1. hydroxylated monoclinic HfO$_2$(001) surface (7.6 bridging OH/nm²), N atom (in C8H25HfN4; bonded to 2 C and Hf, and to Hf of the surface) of reacted Hf(NMe2)4 (turned into C8H25HfN4 (with H from the slab, on Hf and O)), coverage = 0.95/nm2: PBEsol ΔSCF on r2SCAN+rVV10 geometries (remark: its lab check passed, but had no case like this; other products may be lower) BE(N 1s) relative to E$_{vac}$ of the surface prior to adsorption (single-line experimental calibration) 403.01 eV
2. NH$_2$- and NH-covered beta-phase Si$_3$N$_4$(0001) (6.0 and 6.0 per nm², respectively), surface N atom (bonded to H and Si, and to Zr of the adsorbate; donating an H bond to N; level with the adsorbate-free surface's top heavy atom) beside the adsorbed product of the step N-Zr(C5H5)(NMe2)2* + NH3 → N-Zr(C5H5)(NH2)(NMe2)* + HNMe2 (earlier: ZrCp(NMe2)3 binds at N-H and loses NMe2 as HNMe2), coverage = 0.67/nm2: PBEsol ΔSCF on r2SCAN+rVV10 geometries (remark: its lab check passed, but had no case like this; the product may have lower forms) BE(N 1s) relative to E$_{vac}$ of the surface prior to adsorption (single-line experimental calibration) 400.41 eV, N 1s chemical shift referenced to the substrate's own N 1s line -0.14 eV
3. bare amorphous InGaZnO4, N atom (bonded to N, and to Zn of the surface) of intact adsorbed N2O, coverage 0.86 per nm²: r2SCAN ΔSCF on r2SCAN+rVV10 geometries (remark: its lab check passed, but had no case like this; one small patch, and a learned potential made the glass; less sure, as electrons probably drifted into a level that the hole pulls down) BE(N 1s) relative to E$_{vac}$ of the surface prior to adsorption (single-line experimental calibration) 408.21 eV
4. pristine ruthenium (0001) substrate, N atom (bonded to 2 C and Ta, and to Ru of the surface; one of 3 alike) of intact adsorbed Ta(NMe2)5, coverage = 0.99/nm2: PBEsol ΔSCF on r2SCAN+rVV10 geometries (remark: its lab check passed, but had no case like this; at best metastable, as a reacted form is lower) BE(N 1s) relative to the Fermi edge with single-line experimental calibration 398.53 eV
5. SiO$_2$(101) (α-cristobalite, single SiOH: 4.9 nm⁻²), N atom (in a molecule with no bond to the surface; bonded to H, C and Si; accepting an H bond from O, donating an H bond to O; one of 2 alike) of intact adsorbed SiH2(NHtBu)2, coverage = 0.61/nm2: r2SCAN ΔSCF on r2SCAN+rVV10 geometries (remark: its lab check passed, but had no case like this) BE(N 1s) relative to E$_{vac}$ of the surface prior to adsorption (single-line experimental calibration) 404.15 eV
6. bare TiN(111), ending in Ti: RPBE ΔSCF on r2SCAN+rVV10 geometries (remark: its lab check passed, but had no case like this) N 1s XPS binding energy in the bulk interior, Fermi-level referenced and calibrated to a single measured line 397.22 eV
7. Mo(110) slab with a p(2×1) array of O adatoms in threefold-coordinated hollows (½ monolayer), N atom (bonded to 2 C, and to 2 Mo of the surface) of intact adsorbed imidazole, coverage = 0.89/nm2: PBEsol ΔSCF on r2SCAN+rVV10 geometries (remark: its lab check passed, but had no case like this; at best metastable, as a reacted form is lower) BE(N 1s) relative to the Fermi edge with single-line experimental calibration 399.83 eV
8. bare AlN(10-10), surface N atom (bonded to 4 Al; 0.1 Å below the adsorbate-free surface's top heavy atom) beside the adsorbed product of the step MoO2Cl2 → MoO2Cl* + Cl*, coverage 1.08 per nm²: r2SCAN ΔSCF on r2SCAN+rVV10 geometries (remark: its lab check passed, but had no case like this; the product may have lower forms) BE(N 1s) relative to E$_{vac}$ of the surface prior to adsorption (single-line experimental calibration) 400.93 eV, N 1s chemical shift referenced to the substrate's own N 1s line -0.18 eV, N 1s core-level shift excluding final-state screening, relative to the same line of the substrate -0.36 eV, final-state relaxation term in BE(N 1s) − BE(substrate N 1s) 0.18 eV
9. adsorbate-free Si(100) with buckled Si-Si dimers in a p(2×2) arrangement, N atom (in C6H16NSi; bonded to 2 C and Si, and to Si of the surface) of reacted SiH3(NiPr2) (split into C6H16NSi (on Si) and H (on Si)), coverage = 0.85/nm2: HSE06 ΔSCF on r2SCAN+rVV10 geometries (remark: its lab check passed, but had no case like this; other products may be lower) BE(N 1s) relative to E$_{vac}$ of the surface prior to adsorption (single-line experimental calibration) 405.11 eV